rocksalt titanium nitride [Fm-3m] by GGA-PBE -> density of states within about 0.4 eV of the Fermi energy 0.398 states/eV per atom
orthorhombic Ta3CN2 [Imm2] by GGA-PBEsol -> density of states within about 0.4 eV of the Fermi energy 0.394 states/eV per atom
trigonal Zr2S3Se [P3m1], arsenic atom occupying a sulfur lattice site (site 2 of 3), substitution level 1/12 by r2SCAN+rVV10 (remark: doubtful) -> density of states within about 0.4 eV of the Fermi energy 0.263 states/eV per atom
FeCoPd2 [Pmmm], Ga substituting for Fe, 1 in 8 by r²SCAN -> density of states within about 0.4 eV of the Fermi energy 0.636 states/eV per atom, DOS spin polarization near EF -61.15 %, net spin magnetization integrated over the cell 44.33 Bohr magnetons, max. atomic spin moment ms 3.363 Bohr magnetons